Computed values

an O vacancy near the interface of orthorhombic Hf0.5Zr0.5O2(100) on amorphous SiO2, 0.6 Å into the amorphous SiO2 from interface 1, at a site bonded to 1 Hf + 1 Si
functional: HISS
remark: one site in one model; includes a wider rearrangement of the stack; not converged with the cell's size; the same calculation in HSE06 missed its lab check
Fermi energy, from the orthorhombic Hf₀.₅Zr₀.₅O₂ VBM, at which charge states +2 and 0 are equally stable: 4.89 eV